First-principles data

[r²SCAN+rVV10 on rev-vdW-DF2 geometries] silanol-terminated alpha-quartz SiO2(0001) (9.7 OH nm⁻², all geminal), ordered monolayer of the aminosilane C22H49NSi (O-H* + R-SiMe2(NMe2) → O-SiMe2R* + HNMe2, R = octadecyl), 2-molecule cell, 1.95 molecules/nm² (remark: not checked against measurements): monolayer formation energy per molecule from the uncoated substrate and the vapor (negative values favorable) = -1.87 eV
[a mean-field microkinetic model on optB88-vdW//rev-vdW-DF2 (worse than guessing on published processes)] thermal ALD of Ni2Si on Ni-terminated δ-Ni2Si(100) (axes b < a < c) from Ni(iPr-dad)2, then SiCl4, then H2, doses: 10 Pa for 2 s then 100 Pa for 10 s then 100 Pa for 10 s, with 5 s purges, iPr-dad: 1,4-diisopropyl-1,4-diazabutadiene (remark: this model missed its lab check; growth from the precursor alone may be false; the model has no sink for the precursor's carbon, so any that stays limits growth; no growth of Ni2Si, with solid Si3N4 favoured; that may be false, as this functional puts deposition too far uphill): net Ni deposition per ALD cycle at 100 °C = 0.00 atoms/nm², net Si deposition per ALD cycle at 100 °C = 0.00 atoms/nm²
[transition-state theory on PBEsol] individual Ru adatom on Ru(0001) with a 25% monolayer coverage of O (remark: not checked against measurements; the adatom is metastable, as it's lower once it enters or rearranges the surface; the added element's arrangement is assumed; the prefactor is assumed, and may be tenfold off): adatom hop rate per path along the easy diffusion direction at 25 °C = 0.53 s⁻¹, adatom hop rate per path along the easy diffusion direction at 100 °C = 280 s⁻¹, adatom hop rate per path along the easy diffusion direction at 250 °C = 390000 s⁻¹, adatom hop rate per path along the easy diffusion direction at 400 °C = 2.3e+07 s⁻¹
[HISS] monoclinic IGZO (P2/m, #10), tin–vacancy defect pair (Sn_Ga–V_O), cation-ordered structure, O site coordinated by 2 Ga + 2 Zn, average distance 1.99 Å, total magnetic moment 0 μB for q = +3 and 1 μB for q = +2, metastable configuration for q = +3 (remark: one charge is never the lowest (negative U); the pair isn't bound at some charges; such values missed their lab check): Eem^vert (e⁻ capture, initial q = +3) = 0.80 eV, vertical excitation energy from the defect level to the CBM, initial charge state +2 = 3.92 eV, vertical emission energy for radiative hole capture at charge state +2 = 0.13 eV, vertical photoionisation energy for hole release from charge state +3 = 3.25 eV
[r²SCAN+rVV10] perovskite SrTiO3/BaTiO3 (111) superlattice, 1 + 1 cation planes per period, cell relaxed to zero stress, R3m (remark: not checked against measurements): O contribution to the valence band maximum = 0.99, Ti character of the CBM = 0.91, O character of the CBM = 0.07
[one-shot HSE06 on r²SCAN+rVV10 orbitals and geometries] freestanding (-101)-oriented monoclinic Hf0.5Zr0.5O2 (P21/c) thin film with a thickness of 8 cation layers, Hf/Zr alternating plane by plane, lateral cell relaxed, areas of the unrelaxed cut, unpassivated (remark: not checked against measurements): γ_surf (mean of both faces) = 1.38 J/m², energy with respect to the bulk monoclinic (P21/c) phase = 376.3 meV per cation
[PBEsol (partly with r²SCAN force constants) + T-matrix and Boltzmann transport] cubic aluminum phosphide, substitutional beryllium impurity at the aluminum site (Be_Al), charge state -1, free-carrier scattering neglected, defect concentration 1 × 10²⁰ cm⁻³ (remark: the same calculation in r2SCAN missed its lab check on dopants that give free carriers; the defect's scattering is probably a little low): relative decrease in lattice thermal conductivity κL at 300 K = 17 %, increase in thermal resistivity at 300 K = 2.5 m K/kW
[transition-state theory with Eckart tunneling on PW6B95-D3(BJ)//ωB97X-D3(BJ)] gas-phase reaction SiCl3(CH2CH2CH3) + SiH(OSiH3)3 → Si(OSiH3)3(SiCl2(CH2CH2CH3)) + HCl, second reactant: a molecular model of a hydride; surface modeled: silica (remark: not checked against measurements): decadic logarithm of the reaction rate constant in cm³ per molecule per second at 100 °C in the high-pressure limit = -47.5, decadic logarithm of the reaction rate constant in cm³ per molecule per second at 200 °C in the high-pressure limit = -40.9, decadic logarithm of the reaction rate constant in cm³ per molecule per second at 300 °C in the high-pressure limit = -36.5, decadic logarithm of the reaction rate constant in cm³ per molecule per second at 400 °C in the high-pressure limit = -33.3